{"compound": "bare Rh(111)", "system": "surface Rh atom (bonded to 9 Rh, and to Al of the adsorbate; level with the adsorbate-free surface's top heavy atom) beside the adsorbed product of the step AlMe3 → AlMe2* + Me*, coverage 1.01 per nm²", "method": "r2SCAN ΔSCF on r2SCAN+rVV10 geometries", "remark": "its lab check passed, but had no case like this; the product may have lower forms", "core-level Rh 3d5/2 binding energy (from the Fermi level, calibrated to one measured line) [eV]": 306.88, "core-level Rh 3d5/2 binding-energy shift (relative to the substrate's own line) [eV]": -0.34, "initial-state part of the Rh 3d5/2 shift (relative to the substrate's own line) [eV]": -0.52, "final-state (screening) part of the Rh 3d5/2 shift (relative to the substrate's own line) [eV]": 0.18}